DFT results

r2SCAN+SOC gives RuBiAs(0 1 0) surface (space group P2_1/c) (6.4 Å thick film) an E_vac − E_F of 4.41 eV.
optPBE-vdW predicts that Hf4SnC2Se(11-20) surface (space group P-6m2) (6.7 Å thick film) has an E_vac − E_F of 3.89 eV.
DFT (PBEsol) gives the (100) surface of Pt2Pd3Zn2 (space group C2/m) (13.1 Å film) an E_vac − E_F of 4.87 eV.
DFT-LDA predicts that a film, in (001) orientation, of Zn3In (approximately 8 Å thick, with Cd on the outermost In sites) has an E_vac − E_F of 4.46 eV.
BEEF-vdW gives BaPt4Al4(1 0 0) surface (space group I4/m) (8.7 Å thick film) an E_vac − E_F of 4.52 eV.
DFT (PBEsol) gives the (11-20) surface of BaRh2Zn (space group R3m) (10.9 Å film) an E_vac − E_F of 3.41 eV.
HSEsol predicts that the (110) surface of ZrTi2Nb2N5 (space group I4mm) (8.7 Å film) has an E_vac − E_F of 2.53 eV.
r2SCAN+SOC gives Au6Ag5Ge(0 0 1) surface (space group Immm) (6.1 Å thick film) an E_vac − E_F of 4.71 eV.